Computed values

* HgTe [P3221], (10-10) surface, 9.6 Å film: GGA-PBE electron affinity 4.10 eV [measured: HgTe (F-43m): electron affinity = 5.5 eV]
* CoFe3B2 [Fmm2]: GGA-PBE lattice constant a 4.211 Å, lattice constant b 7.085 Å, lattice constant c 7.147 Å, density 7.727 g/cm³, mean distance to the nearest neighbour 2.136 Å, shortest distance between two atoms 2.106 Å